DFT results

antiperovskite InCo3N was studied in vdW-DF-cx, where its net spin moment equals 0.51 μ_B/atom.
Within HSE06 hybrid DFT, the Pd-Ni-Tl compound PdNi2Tl (space group P4/mmm, #123) is found to have a net spin moment of 0.44 μ_B/atom.